{"formula": "bare W(110) versus amorphous SiO2 with 4.1 OH per nm²", "case": "initial uptake of tris(dimethylamino)silane after the inhibitor aniline (100 Pa; a layer with a one-molecule gap in each cell wherever it stays), precursor at 10 Pa", "xc": "transition-state theory on rev-vdW-DF2//r2SCAN+rVV10 (no better than guessing on published processes)", "remark": "this method missed its lab check on sticking probabilities; first steps on ideal surfaces, not a film's selectivity; one patch of a glass that a learned potential made; the slab has a lower form; this approach missed its lab check on selectivity; uptake on W(110) is rough", "log10 of the uptake rate ratio of W(110) to SiO2 at 150 °C": 2.9, "log10 of the uptake rate ratio of W(110) to SiO2 at 250 °C": 3.8, "log10 of the uptake rate ratio of W(110) to SiO2 at 350 °C": 4.4}